Simulation summary

PBE gives NbP in P-6m2 a formation energy of -1.03 eV/atom.

MACE-MPA-0 (machine-learned potential) gives TaNS in P2₁/c a formation energy of -0.89 eV/atom.

PBE gives Ga₂Ag in P4/mmm a formation energy of -0.01 eV/atom.

LDA gives Ta₂TiZrSi₂ in Amm2 a formation energy of -0.28 eV/atom.

PBE gives CdZnSeTe in P3m1 a formation energy of -0.55 eV/atom.

BLYP predicts that Sn₂GeGa₅ in P3m1 (remark: doubtful: it includes the strain energy of another functional's geometry) has a formation energy of 0.15 eV/atom.

PBEsol predicts that Sn3Ge2Pb in Imm2 has a formation energy of 0.10 eV/atom.

PBE predicts that VTi₃O₈ in Cm has a formation energy of -2.85 eV/atom.